Formula & Case & Method & Remark & Result \\
\hline
gaseous WCl4(OH) & name: tetrachloro(hydroxo)tungsten & ωB97M-V//ωB97X-D3(BJ) & not checked against measurements & vertical IE 8.90 eV; AIE 8.55 eV; electron affinity at the fixed neutral geometry 2.98 eV; electron affinity E(optimized neutral) − E(optimized anion) 3.28 eV; E(neutral) − E(anion) at the anion's equilibrium geometry 3.58 eV \\
gaseous SiMe(NH2) & name: amido(methyl)silicon & PBE0-D3(BJ)//ωB97X-D3(BJ) & not checked against measurements & vertical IE 8.20 eV; AIE 7.75 eV \\
gaseous In(AsH3) & name: (arsine)indium & r2SCAN-D4//ωB97X-D3(BJ) & not checked against measurements & vertical IE 5.45 eV; AIE 5.38 eV; electron affinity at the fixed neutral geometry 0.46 eV; electron affinity E(optimized neutral) − E(optimized anion) 0.60 eV; E(neutral) − E(anion) at the anion's equilibrium geometry 0.59 eV \\
gaseous Cu(hfac)(vtms) & name: (hexafluoroacetylacetonato)(vinyltrimethylsilane)copper & r2SCAN-D4//ωB97X-D3(BJ) & not checked against measurements; the double hybrid and the other functionals disagree & vertical IE 8.46 eV; AIE 8.11 eV \\
gaseous SnOCl & name: chlorooxotin & PBE0-D3(BJ)//ωB97X-D3(BJ) & not checked against measurements & vertical IE 10.12 eV; adiabatic ionization potential with rearrangement of the cation 8.73 eV; electron affinity at the fixed neutral geometry 2.66 eV; electron affinity E(optimized neutral) − E(optimized anion) 3.08 eV; E(neutral) − E(anion) at the anion's equilibrium geometry 3.38 eV \\
gaseous Ga(MeCp) & name: (methylcyclopentadienyl)gallium & B2GP-PLYP-D3(BJ)//ωB97X-D3(BJ) & not checked against measurements & vertical IE 8.50 eV; AIE 7.85 eV \\
gaseous GeHMe2 & name: hydridodimethylgermanium & PBE0-D3(BJ)//ωB97X-D3(BJ) & not checked against measurements & vertical IE 7.67 eV; AIE 6.74 eV; electron affinity at the fixed neutral geometry 0.49 eV; electron affinity E(optimized neutral) − E(optimized anion) 1.17 eV; E(neutral) − E(anion) at the anion's equilibrium geometry 1.69 eV \\
gaseous GaF(OH)2 & name: fluorodihydroxogallium & PBE0-D3(BJ)//ωB97X-D3(BJ) & not checked against measurements & vertical IE 11.75 eV; AIE 11.25 eV; electron affinity at the fixed neutral geometry 0.20 eV; electron affinity E(optimized neutral) − E(optimized anion) 0.96 eV; E(neutral) − E(anion) at the anion's equilibrium geometry 2.36 eV \\
gaseous GeH2(PMe3) & name: dihydrido(trimethylphosphine)germanium & PBE0-D3(BJ)//ωB97X-D3(BJ) & not checked against measurements & vertical IE 7.47 eV; AIE 6.72 eV \\
gaseous GaH3(py) & name: trihydrido(pyridine)gallium & B2GP-PLYP-D3(BJ)//ωB97X-D3(BJ) & not checked against measurements & vertical IE 9.41 eV; AIE 8.37 eV; electron affinity at the fixed neutral geometry 0.10 eV; electron affinity E(optimized neutral) − E(optimized anion) 0.50 eV; E(neutral) − E(anion) at the anion's equilibrium geometry 0.72 eV \\
gaseous TiCl(NMe2) & name: chloro(dimethylamido)titanium & ωB97M-V//ωB97X-D3(BJ) & not checked against measurements & vertical IE 6.86 eV; AIE 6.69 eV; electron affinity at the fixed neutral geometry 0.62 eV \\
gaseous InCl(NH3) & name: amminechloroindium & ωB97M-V//ωB97X-D3(BJ) & not checked against measurements & vertical IE 8.64 eV; AIE 8.13 eV; adiabatic electron affinity for forming the anion as weakly bound fragments 0.19 eV; vertical electron detachment energy of the weakly bound anionic fragment complex 0.66 eV \\